Simulation summary

Zn₃Al(110) surface (P4/mmm), 9.8 Å film
functional: HSE06
remark: doubtful
electron work function: 4.5 eV

Zr₂S (P6₃/mmc), molybdenum incorporated on the zirconium sublattice (Mo_Zr), 1 in 16
functional: HSE06
substitution energy: 2.5 eV